With LAK on r2SCAN geometries, we obtain for an O atom (bonded to 1 In, 1 Ga and 1 Zn; 3.83 Å from the defect) at an O vacancy holding one H (charge -1; as H on metal; the missing O was bonded to 1 In, 1 Ga and 2 Zn; nearest metals Ga at 1.2 Å, Ga at 1.7 Å, Ga at 2.8 Å, Zn at 3.0 Å and In at 3.3 Å) in a-InGaZnO₄ obtained at a quenching rate of 3 K ps⁻¹ (remark: such values missed their lab check; a learned potential made the glass; it may ionize in a larger cell; metals trap two of the electrons, and in HSE06 such forms are almost never as stable as charge +1) a ¹⁷O quadrupole coupling C_Q (eQV_zz/h) of 4.59 MHz.